Crystal  Symmetry  Theory  Energy of formation [eV/atom]
V2OF5  #1  r2SCAN+U  -3.0